Relaxed structures from a DFT study of Cu on Si's site near the interface of pseudomorphic Si0.75Ge0.25 on Si(001)

They can include metastable forms and reference structures, such as a clean host or a free molecule. Learned potentials proposed many of the starting structures, and made any amorphous part.

A periodic cell (CuGe30Si209, net moment 1 μB), relaxed in HSE06:
240
Lattice="12.174 0 0 0 12.174 0 0 0 32.9198" pbc="T T T"
Si 7.914 0.599 0.68
Si 11.564 1.855 0.686
Si 3.038 3.031 0.706
Si 6.679 4.288 0.684
Ge 10.343 5.473 0.71
Si 1.829 6.682 0.704
Si 5.468 7.925 0.701
Ge 9.12 9.134 0.708
Ge 0.63 10.306 0.684
Si 4.27 11.564 0.708
Si 6.106 6.11 2.049
Ge 0.014 0.025 2.078
Si 3.662 1.214 2.072
Ge 7.312 2.444 2.076
Si 10.97 3.631 2.101
Si 2.406 4.848 2.056
Si 9.751 7.308 2.115
Si 1.23 8.476 2.103
Si 4.854 9.738 2.08
Si 8.469 10.979 2.079
Ge 4.249 5.495 3.434
Si 7.911 6.71 3.431
Si 1.867 0.608 3.456
Si 5.471 1.796 3.454
Si 9.166 3.027 3.472
Si 0.603 4.273 3.455
Si 11.58 7.891 3.47
Si 3.038 9.133 3.458
Si 6.667 10.353 3.451
Ge 10.305 11.568 3.486
Si 6.091 0.002 4.829
Ge 8.533 4.877 4.847
Si 3.609 7.319 4.836
Si 7.291 8.518 4.779
Si 10.971 9.709 4.818
Si 2.465 10.972 4.813
Si 9.723 1.24 4.887
Ge 1.213 2.429 4.861
Ge 4.87 3.623 4.873
Si 0.005 6.076 4.85
Si 7.892 0.636 6.214
Si 10.384 5.462 6.245
Si 1.82 6.683 6.219
Ge 5.48 7.882 6.198
Ge 9.129 9.083 6.191
Ge 0.615 10.37 6.211
Si 4.261 11.615 6.183
Si 11.54 1.816 6.262
Si 3.03 3.045 6.28
Si 6.711 4.247 6.259
Si 12.172 0.023 7.644
Si 3.655 1.215 7.607
Si 7.31 2.429 7.61
Si 10.965 3.642 7.622
Si 2.428 4.876 7.614
Si 6.081 6.047 7.616
Si 9.716 7.25 7.602
Si 1.203 8.503 7.571
Ge 4.884 9.792 7.586
Ge 8.542 10.976 7.615
Si 1.835 0.625 8.984
Si 5.482 1.831 8.958
Si 9.141 3.014 8.979
Si 0.612 4.265 8.991
Si 4.261 5.441 8.976
Si 7.906 6.643 8.965
Ge 11.541 7.927 8.986
Ge 3 9.164 8.98
Si 6.708 10.354 8.999
Si 10.378 11.573 9.036
Si 1.259 2.453 10.344
Si 4.877 3.622 10.342
Si 8.511 4.83 10.322
Ge 6.116 0.02 10.386
Si 9.738 1.215 10.379
Si 0.004 6.082 10.354
Ge 3.649 7.284 10.37
Ge 7.307 8.493 10.37
Si 10.947 9.755 10.424
Si 2.375 10.991 10.383
Si 3.063 3.061 11.734
Si 6.71 4.224 11.695
Ge 10.319 5.508 11.737
Si 1.787 6.695 11.743
Si 7.954 0.628 11.798
Ge 11.611 1.803 11.753
Si 5.476 7.849 11.784
Si 9.118 9.15 11.789
Si 0.606 10.337 11.781
Ge 4.22 11.574 11.786
Si 2.565 4.942 13.047
Si 7.345 2.469 13.129
Si 5.99 5.962 13.066
Si 9.628 7.31 13.149
Si 1.222 8.507 13.131
Si 3.628 1.267 13.159
Ge 11.032 3.688 13.186
Ge 4.858 9.678 13.2
Si 8.52 10.966 13.162
Si 0.02 12.134 13.172
Si 1.848 0.565 14.524
Si 9.131 3.095 14.54
Si 0.787 4.308 14.515
Si 7.782 6.657 14.52
Ge 11.515 7.926 14.512
Si 10.353 11.555 14.52
Ge 5.475 1.924 14.553
Cu 4.258 5.493 14.555
Si 3.016 9.016 14.587
Si 6.71 10.367 14.557
Si 6.075 0.012 15.924
Ge 9.729 1.23 15.911
Ge 1.275 2.433 15.917
Si 8.499 4.891 15.914
Ge 0.039 6.073 15.937
Si 7.268 8.509 15.902
Si 10.931 9.764 15.926
Si 2.438 10.908 15.902
Si 4.898 3.791 15.998
Si 3.63 7.196 15.994
Si 7.882 0.602 17.305
Si 11.577 1.846 17.306
Si 3.101 3.073 17.328
Si 6.73 4.269 17.342
Si 10.326 5.468 17.288
Si 5.458 7.91 17.294
Si 9.106 9.117 17.269
Si 0.601 10.355 17.277
Si 4.249 11.557 17.274
Si 1.831 6.722 17.379
Si 0.003 0.007 18.647
Si 9.737 7.307 18.644
Si 8.508 10.943 18.646
Si 3.665 1.212 18.657
Si 7.316 2.426 18.681
Si 10.949 3.658 18.662
Si 2.433 4.871 18.694
Si 6.097 6.104 18.672
Si 1.197 8.556 18.686
Si 4.865 9.744 18.655
Si 1.828 0.613 20.012
Si 5.481 1.823 20.026
Si 9.138 3.037 20.033
Si 0.598 4.264 20.03
Si 4.27 5.485 20.031
Si 7.922 6.707 20.025
Si 11.548 7.923 20.025
Si 3.042 9.146 20.023
Si 6.69 10.349 20.019
Si 10.343 11.563 20
Si 6.091 0 21.384
Si 9.745 1.207 21.38
Si 1.213 2.433 21.378
Si 4.872 3.653 21.382
Si 8.524 4.872 21.379
Si 12.168 6.096 21.381
Si 3.651 7.314 21.38
Si 7.304 8.529 21.383
Si 10.944 9.748 21.38
Si 2.436 10.967 21.383
Si 7.917 0.607 22.741
Si 11.567 1.82 22.741
Si 3.041 3.047 22.735
Si 6.699 4.262 22.738
Si 10.346 5.481 22.741
Si 1.823 6.702 22.736
Si 5.477 7.918 22.738
Si 9.125 9.14 22.745
Si 0.604 10.352 22.734
Si 4.262 11.571 22.74
Si 0 -0.001 24.102
Si 3.651 1.223 24.096
Si 7.308 2.436 24.096
Si 10.957 3.652 24.095
Si 2.432 4.873 24.093
Si 6.086 6.089 24.095
Si 9.737 7.308 24.097
Si 1.213 8.527 24.095
Si 4.869 9.743 24.097
Si 8.52 10.961 24.107
Si 1.827 0.612 25.456
Si 5.479 1.828 25.452
Si 9.132 3.043 25.456
Si 0.608 4.263 25.453
Si 4.259 5.48 25.45
Si 7.912 6.696 25.455
Si 11.563 7.916 25.455
Si 3.041 9.135 25.452
Si 6.692 10.35 25.459
Si 10.348 11.568 25.462
Si 6.083 0.003 26.815
Si 9.739 1.221 26.82
Si 1.218 2.439 26.814
Si 4.869 3.654 26.809
Si 8.519 4.868 26.813
Si 12.171 6.088 26.813
Si 3.65 7.306 26.807
Si 7.305 8.522 26.813
Si 10.956 9.74 26.817
Si 2.435 10.96 26.813
Si 7.908 0.61 28.172
Si 11.567 1.832 28.176
Si 3.046 3.047 28.17
Si 6.692 4.259 28.171
Si 10.345 5.475 28.171
Si 1.827 6.699 28.168
Si 5.477 7.91 28.165
Si 9.129 9.132 28.173
Si 0.611 10.35 28.171
Si 4.258 11.568 28.175
Si 0.005 0.003 29.528
Si 3.651 1.223 29.534
Si 7.297 2.433 29.533
Si 10.956 3.655 29.539
Si 2.437 4.874 29.527
Si 6.077 6.084 29.527
Si 9.733 7.301 29.526
Si 1.221 8.525 29.529
Si 4.872 9.735 29.522
Si 8.52 10.96 29.532
Si 1.828 0.61 30.892
Si 5.473 1.828 30.9
Si 9.123 3.04 30.89
Si 0.617 4.266 30.889
Si 4.255 5.48 30.896
Si 7.901 6.696 30.88
Si 11.564 7.907 30.874
Si 3.054 9.124 30.886
Si 6.691 10.349 30.886
Si 10.351 11.574 30.883
Si 8.493 4.866 32.234
Si 0.02 6.097 32.242
Si 7.273 8.514 32.237
Si 10.953 9.734 32.215
Si 2.475 10.96 32.235
Si 9.742 1.219 32.255
Si 1.22 2.438 32.251
Si 4.856 3.654 32.261
Si 3.649 7.304 32.264
Si 6.086 12.17 32.253

A periodic cell (CuGe30Si209, charge -1), relaxed in HSE06:
240
Lattice="12.174 0 0 0 12.174 0 0 0 32.9198" pbc="T T T"
Si 7.912 0.598 0.684
Si 11.562 1.855 0.691
Si 3.035 3.031 0.71
Si 6.677 4.287 0.688
Ge 10.341 5.473 0.716
Si 1.827 6.682 0.708
Si 5.466 7.924 0.705
Ge 9.118 9.133 0.713
Ge 0.627 10.306 0.689
Si 4.267 11.564 0.71
Ge 0.011 0.024 2.086
Si 3.66 1.213 2.076
Ge 7.309 2.442 2.082
Si 10.967 3.63 2.108
Si 2.403 4.848 2.061
Si 6.103 6.108 2.054
Si 9.748 7.308 2.122
Si 1.227 8.475 2.109
Si 4.85 9.737 2.083
Si 8.466 10.978 2.085
Ge 4.246 5.494 3.441
Si 7.907 6.708 3.438
Si 1.867 0.607 3.462
Si 5.467 1.794 3.461
Si 9.162 3.025 3.481
Si 0.601 4.273 3.462
Si 11.578 7.892 3.479
Si 3.036 9.133 3.465
Si 6.662 10.353 3.455
Ge 10.302 11.566 3.495
Si 6.086 0 4.838
Si 3.606 7.318 4.843
Si 7.284 8.517 4.783
Si 10.97 9.708 4.83
Si 2.464 10.972 4.822
Si 9.716 1.238 4.899
Ge 1.213 2.428 4.867
Ge 4.867 3.622 4.881
Ge 8.529 4.875 4.856
Si 0.002 6.076 4.859
Si 7.882 0.633 6.228
Si 1.818 6.682 6.229
Ge 5.475 7.882 6.209
Ge 9.121 9.085 6.195
Ge 0.618 10.368 6.225
Si 4.258 11.614 6.197
Si 11.539 1.814 6.266
Si 3.027 3.045 6.29
Si 6.705 4.246 6.269
Si 10.38 5.462 6.254
Si 3.652 1.216 7.621
Si 7.301 2.429 7.624
Si 10.968 3.638 7.626
Si 2.426 4.876 7.626
Si 6.074 6.046 7.628
Si 9.702 7.253 7.605
Si 1.205 8.501 7.587
Ge 4.878 9.789 7.601
Ge 8.531 10.97 7.629
Si 0 0.025 7.655
Si 1.834 0.635 9.002
Si 5.472 1.837 8.981
Si 9.144 3.011 8.978
Si 0.609 4.264 9
Si 4.257 5.439 8.993
Si 7.899 6.642 8.976
Ge 11.526 7.93 8.982
Ge 3.004 9.153 9.007
Si 6.701 10.339 9.022
Si 10.374 11.572 9.037
Si 8.514 4.823 10.319
Si 12.159 6.089 10.347
Ge 6.109 0.015 10.397
Si 9.738 1.212 10.381
Si 1.271 2.468 10.372
Si 4.868 3.628 10.373
Ge 3.647 7.271 10.406
Ge 7.283 8.472 10.405
Si 10.939 9.757 10.425
Si 2.375 10.995 10.393
Si 6.731 4.213 11.694
Ge 10.313 5.506 11.735
Si 1.748 6.703 11.735
Si 7.957 0.615 11.799
Ge 11.603 1.812 11.756
Si 3.049 3.118 11.784
Si 5.477 7.784 11.845
Si 9.118 9.141 11.792
Si 0.597 10.349 11.782
Ge 4.216 11.574 11.805
Si 7.338 2.447 13.127
Si 2.523 5.019 13.104
Si 6.029 5.883 13.142
Si 1.222 8.525 13.126
Si 3.626 1.286 13.167
Ge 10.999 3.684 13.194
Si 9.654 7.313 13.156
Ge 4.854 9.66 13.21
Si 8.52 10.955 13.165
Si 0.015 12.145 13.174
Si 1.842 0.585 14.526
Si 9.111 3.084 14.539
Si 0.739 4.32 14.495
Cu 4.252 5.485 14.542
Si 7.827 6.644 14.51
Ge 11.53 7.936 14.512
Si 10.351 11.554 14.52
Ge 5.485 1.907 14.565
Si 2.999 9.032 14.597
Si 6.713 10.346 14.56
Ge 9.733 1.229 15.912
Ge 1.28 2.463 15.906
Si 4.976 3.828 15.946
Si 8.515 4.885 15.923
Ge 0.027 6.077 15.941
Si 3.565 7.167 15.943
Si 7.264 8.482 15.895
Si 10.927 9.765 15.927
Si 2.429 10.927 15.895
Si 6.081 12.168 15.917
Si 5.419 7.877 17.246
Si 7.885 0.592 17.303
Si 11.588 1.853 17.298
Si 3.144 3.11 17.273
Si 10.33 5.467 17.294
Si 9.097 9.11 17.263
Si 0.596 10.364 17.275
Si 4.249 11.557 17.268
Si 6.755 4.25 17.35
Si 1.813 6.738 17.38
Si 0.003 0.014 18.644
Si 3.67 1.236 18.624
Si 9.732 7.305 18.644
Si 4.861 9.723 18.626
Si 8.508 10.936 18.643
Si 7.332 2.416 18.686
Si 10.955 3.657 18.663
Si 2.441 4.875 18.671
Si 6.092 6.099 18.651
Si 1.184 8.563 18.687
Si 1.839 0.622 19.994
Si 5.481 1.822 20.015
Si 9.148 3.031 20.037
Si 0.611 4.263 20.018
Si 4.27 5.485 20.018
Si 7.91 6.707 20.014
Si 11.541 7.927 20.026
Si 3.041 9.145 20.012
Si 6.68 10.341 20.003
Si 10.344 11.563 19.997
Si 9.749 1.204 21.383
Si 1.218 2.433 21.371
Si 4.872 3.653 21.372
Si 8.521 4.873 21.37
Si 12.171 6.094 21.371
Si 3.65 7.313 21.37
Si 7.3 8.528 21.376
Si 10.941 9.75 21.381
Si 2.439 10.972 21.368
Si 6.086 12.169 21.37
Si 7.912 0.604 22.732
Si 11.573 1.818 22.737
Si 3.043 3.046 22.729
Si 6.697 4.261 22.732
Si 10.346 5.481 22.73
Si 1.824 6.702 22.729
Si 5.474 7.917 22.733
Si 9.12 9.141 22.741
Si 0.608 10.355 22.725
Si 4.261 11.571 22.734
Si 3.652 1.222 24.092
Si 7.305 2.433 24.089
Si 10.956 3.651 24.088
Si 2.432 4.873 24.087
Si 6.085 6.088 24.089
Si 9.736 7.307 24.09
Si 1.214 8.528 24.088
Si 4.867 9.743 24.092
Si 8.515 10.961 24.104
Si 0.003 12.172 24.099
Si 5.478 1.827 25.45
Si 9.13 3.041 25.45
Si 0.607 4.263 25.449
Si 4.258 5.479 25.447
Si 7.912 6.695 25.45
Si 11.563 7.917 25.449
Si 3.04 9.134 25.449
Si 1.828 0.611 25.455
Si 6.689 10.349 25.457
Si 10.347 11.568 25.457
Si 6.081 0.002 26.814
Si 9.738 1.22 26.816
Si 1.216 2.439 26.812
Si 4.868 3.653 26.807
Si 8.518 4.866 26.809
Si 12.17 6.089 26.809
Si 3.649 7.306 26.805
Si 7.303 8.52 26.81
Si 10.955 9.74 26.813
Si 2.435 10.959 26.812
Si 7.908 0.609 28.171
Si 11.566 1.831 28.174
Si 3.044 3.046 28.17
Si 6.691 4.258 28.17
Si 10.343 5.475 28.168
Si 1.825 6.699 28.167
Si 5.476 7.909 28.164
Si 9.128 9.132 28.172
Si 0.609 10.349 28.169
Si 4.257 11.567 28.175
Si 0.003 0.002 29.528
Si 3.649 1.222 29.535
Si 7.296 2.432 29.533
Si 10.954 3.655 29.538
Si 2.435 4.874 29.527
Si 6.076 6.083 29.527
Si 9.731 7.3 29.525
Si 1.219 8.524 29.529
Si 4.871 9.734 29.523
Si 8.519 10.959 29.532
Si 1.825 0.61 30.894
Si 5.472 1.827 30.902
Si 9.122 3.039 30.892
Si 0.614 4.265 30.891
Si 4.253 5.479 30.898
Si 7.9 6.695 30.882
Si 11.561 7.906 30.876
Si 3.052 9.124 30.888
Si 6.689 10.348 30.887
Si 10.35 11.573 30.885
Si 8.491 4.866 32.237
Si 0.017 6.096 32.245
Si 7.271 8.513 32.24
Si 10.95 9.733 32.218
Si 2.472 10.96 32.237
Si 9.741 1.218 32.258
Si 1.217 2.438 32.254
Si 4.854 3.653 32.263
Si 3.647 7.303 32.266
Si 6.084 12.169 32.256

A periodic cell (CuGe30Si209, charge -2, net moment 1 μB), relaxed in HSE06:
240
Lattice="12.174 0 0 0 12.174 0 0 0 32.9198" pbc="T T T"
Si 7.916 0.599 0.686
Si 11.565 1.855 0.692
Si 3.039 3.032 0.711
Si 6.68 4.288 0.69
Ge 10.345 5.474 0.716
Si 1.831 6.683 0.71
Si 5.47 7.926 0.706
Ge 9.122 9.134 0.714
Ge 0.632 10.307 0.691
Si 4.271 11.565 0.712
Ge 0.014 0.026 2.089
Si 3.663 1.215 2.079
Ge 7.312 2.444 2.085
Si 10.972 3.632 2.109
Si 2.408 4.849 2.063
Si 6.106 6.109 2.056
Si 9.751 7.308 2.123
Si 1.232 8.477 2.111
Si 4.855 9.739 2.086
Si 8.47 10.979 2.088
Ge 4.25 5.496 3.445
Si 7.91 6.71 3.44
Si 1.87 0.609 3.467
Si 5.47 1.796 3.465
Si 9.166 3.029 3.481
Si 0.605 4.275 3.465
Si 11.582 7.891 3.479
Si 3.04 9.134 3.469
Si 6.666 10.354 3.46
Ge 10.306 11.567 3.5
Si 6.089 0.002 4.843
Si 3.611 7.32 4.849
Si 7.288 8.518 4.788
Si 10.973 9.706 4.832
Si 2.469 10.973 4.827
Si 9.721 1.244 4.899
Ge 1.216 2.43 4.872
Ge 4.871 3.623 4.886
Ge 8.533 4.878 4.86
Si 0.007 6.077 4.863
Si 7.887 0.641 6.229
Si 1.823 6.681 6.235
Ge 5.479 7.884 6.216
Ge 9.126 9.084 6.201
Ge 0.621 10.364 6.227
Si 4.262 11.615 6.205
Si 11.541 1.818 6.272
Si 3.031 3.048 6.297
Si 6.709 4.25 6.276
Si 10.385 5.463 6.258
Si 3.658 1.22 7.629
Si 7.304 2.434 7.631
Si 10.97 3.642 7.635
Si 2.431 4.877 7.635
Si 6.078 6.049 7.638
Si 9.708 7.252 7.614
Si 1.211 8.499 7.595
Ge 4.88 9.789 7.612
Ge 8.538 10.978 7.626
Si 0.002 0.022 7.651
Si 1.832 0.627 8.998
Si 5.474 1.851 8.994
Si 9.143 3.02 8.989
Si 0.613 4.264 9.009
Si 4.261 5.441 9.005
Si 7.904 6.646 8.985
Ge 11.536 7.922 8.994
Ge 3.01 9.139 9.022
Si 6.712 10.351 9.018
Si 10.379 11.574 9.039
Si 8.501 4.826 10.339
Ge 6.111 0.021 10.398
Si 9.736 1.213 10.382
Si 1.269 2.453 10.367
Si 4.867 3.638 10.397
Si 0.006 6.088 10.369
Ge 3.658 7.264 10.434
Ge 7.294 8.492 10.399
Si 10.951 9.76 10.428
Si 2.381 10.991 10.393
Si 6.715 4.254 11.732
Ge 10.317 5.506 11.739
Si 7.954 0.626 11.804
Ge 11.598 1.81 11.757
Si 3.03 3.103 11.781
Si 1.774 6.664 11.775
Si 5.509 7.8 11.843
Si 9.131 9.147 11.791
Si 0.61 10.34 11.787
Ge 4.22 11.574 11.806
Si 7.311 2.454 13.131
Si 2.526 4.956 13.148
Si 1.256 8.519 13.132
Si 3.622 1.278 13.163
Ge 10.97 3.672 13.202
Si 6.034 5.945 13.185
Si 9.686 7.326 13.162
Ge 4.867 9.668 13.206
Si 8.525 10.961 13.164
Si 0.018 12.141 13.173
Si 1.837 0.594 14.527
Si 9.085 3.078 14.539
Si 0.708 4.301 14.48
Cu 4.253 5.489 14.533
Si 7.862 6.664 14.498
Ge 11.56 7.943 14.51
Si 10.355 11.555 14.521
Ge 5.472 1.884 14.573
Si 3.02 9.056 14.607
Si 6.726 10.339 14.562
Ge 9.726 1.229 15.911
Ge 1.267 2.466 15.908
Si 4.92 3.808 15.908
Si 8.506 4.89 15.918
Ge 0.042 6.074 15.934
Si 3.626 7.192 15.908
Si 7.286 8.483 15.898
Si 10.941 9.767 15.925
Si 2.433 10.943 15.89
Si 6.085 12.155 15.913
Si 5.43 7.903 17.249
Si 7.881 0.593 17.302
Si 11.583 1.849 17.297
Si 3.142 3.087 17.276
Si 6.715 4.248 17.309
Si 10.333 5.467 17.281
Si 1.858 6.741 17.338
Si 9.11 9.116 17.263
Si 0.607 10.365 17.274
Si 4.253 11.557 17.27
Si 0.005 0.011 18.644
Si 3.663 1.228 18.629
Si 2.448 4.877 18.649
Si 6.091 6.099 18.631
Si 9.739 7.304 18.638
Si 4.874 9.732 18.632
Si 8.514 10.941 18.643
Si 7.324 2.433 18.666
Si 10.955 3.659 18.657
Si 1.199 8.548 18.667
Si 1.839 0.614 19.999
Si 5.484 1.825 20.006
Si 9.143 3.033 20.025
Si 0.619 4.267 20.004
Si 4.273 5.486 20.005
Si 7.909 6.704 20
Si 11.552 7.926 20.014
Si 3.046 9.143 20.004
Si 6.687 10.35 20.008
Si 10.347 11.564 19.997
Si 6.093 0.005 21.37
Si 9.75 1.209 21.376
Si 1.221 2.437 21.362
Si 4.875 3.657 21.363
Si 8.523 4.875 21.362
Si 0.002 6.093 21.363
Si 3.654 7.311 21.362
Si 7.304 8.526 21.368
Si 10.947 9.746 21.374
Si 2.44 10.964 21.368
Si 7.918 0.61 22.732
Si 11.576 1.822 22.73
Si 3.047 3.048 22.722
Si 6.7 4.263 22.726
Si 10.35 5.481 22.723
Si 1.828 6.702 22.723
Si 5.477 7.917 22.726
Si 9.124 9.139 22.735
Si 0.61 10.351 22.725
Si 4.265 11.572 22.729
Si 0.006 0 24.093
Si 3.655 1.224 24.087
Si 7.309 2.438 24.088
Si 10.959 3.654 24.084
Si 2.436 4.873 24.083
Si 6.088 6.09 24.085
Si 9.741 7.307 24.086
Si 1.217 8.525 24.086
Si 4.871 9.743 24.087
Si 8.52 10.961 24.098
Si 5.481 1.829 25.446
Si 9.134 3.045 25.448
Si 0.611 4.265 25.445
Si 4.262 5.48 25.444
Si 7.915 6.696 25.446
Si 11.566 7.915 25.448
Si 3.044 9.135 25.445
Si 1.831 0.613 25.45
Si 6.693 10.35 25.453
Si 10.351 11.569 25.453
Si 6.085 0.003 26.81
Si 9.742 1.221 26.813
Si 1.219 2.44 26.809
Si 4.871 3.654 26.805
Si 8.522 4.869 26.808
Si 0 6.089 26.808
Si 3.653 7.307 26.802
Si 7.308 8.522 26.807
Si 10.959 9.741 26.81
Si 2.438 10.96 26.808
Si 7.911 0.61 28.169
Si 11.569 1.832 28.172
Si 3.048 3.048 28.168
Si 6.694 4.259 28.169
Si 10.347 5.476 28.168
Si 1.829 6.7 28.165
Si 5.48 7.91 28.162
Si 9.132 9.133 28.17
Si 0.613 10.351 28.167
Si 4.26 11.568 28.172
Si 0.007 0.003 29.527
Si 3.653 1.223 29.533
Si 7.3 2.433 29.532
Si 10.958 3.655 29.538
Si 2.438 4.875 29.526
Si 6.08 6.085 29.526
Si 9.735 7.301 29.525
Si 1.223 8.526 29.527
Si 4.875 9.735 29.521
Si 8.523 10.96 29.531
Si 1.829 0.611 30.893
Si 5.475 1.828 30.901
Si 9.125 3.04 30.892
Si 0.618 4.266 30.89
Si 4.257 5.481 30.897
Si 7.903 6.697 30.882
Si 11.566 7.908 30.876
Si 3.056 9.125 30.887
Si 6.693 10.349 30.887
Si 10.353 11.574 30.884
Si 8.495 4.867 32.237
Si 0.021 6.099 32.245
Si 7.275 8.515 32.241
Si 10.955 9.735 32.219
Si 2.476 10.961 32.238
Si 9.744 1.219 32.259
Si 1.221 2.439 32.254
Si 4.857 3.654 32.264
Si 3.651 7.304 32.266
Si 6.088 12.171 32.257
